Simulation summary

[WC] BaAu2GaAl (I-4m2), (100) surface, 6.7 Å film: density of states N(E) averaged over approximately EF ± 0.2 eV = 0.499 states/eV per atom
[DFT-r2SCAN] Ta2WMoP4 (#187), neutral H interstitial, 32-site supercell: greatest distance moved by any host atom = 0.030 Å
[r2SCAN+SOC] Ba2LuTaO6 (Fm-3m), La substituting for Ba, 1 in 8 (remark: doubtful): ΔE_sub = 1.11 eV
[DFT-HSE06] Sr2SbBr (11-20) surface (#166), 7.1 Å thick film: average nearest-neighbor distance ⟨dNN⟩ = 3.195 Å, z_max − z_min of the slab's atomic positions = 5.125 Å, separation of the closest pair of atoms = 3.175 Å